1. the reaction C2H5* → C2H4* + H* on Si-terminated CoSi2(111): rev-vdW-DF2 (remark: the barrier may be too low, as DFT didn't follow the whole path) C-H distance in the transition state (breaking bond) 1.63 Å, magnitude of the transition state's imaginary frequency (rigid slab) 745 cm-1, net Bader charge on the adsorbate in the transition state -0.82 e, zero-point correction to the forward barrier -0.14 eV
2. the reaction CH3CC* → CH2CC* + H* on Cu(111): rev-vdW-DF2 C-H distance in the transition state (breaking bond) 1.72 Å, magnitude of the transition state's imaginary frequency (rigid slab) 1042 cm-1, net Bader charge on the adsorbate in the transition state -0.70 e, zero-point correction to the forward barrier -0.19 eV
3. the reaction CH3CCHC(CH2)O* + O* → CH2CCHC(CH2)O* + OH* on Mo(110): rev-vdW-DF2 C-H distance in the transition state (breaking bond) 1.50 Å, H-O distance in the transition state (forming bond) 1.17 Å, magnitude of the transition state's imaginary frequency (rigid slab) 1123 cm-1, net Bader charge on the adsorbate in the transition state -2.59 e, zero-point correction to the forward barrier -0.13 eV
4. the reaction HCN* → CN* + H* on Ru(10-11): rev-vdW-DF2 C-H distance in the transition state (breaking bond) 1.44 Å, magnitude of the transition state's imaginary frequency (rigid slab) 725 cm-1, net Bader charge on the adsorbate in the transition state -0.84 e, zero-point correction to the forward barrier -0.13 eV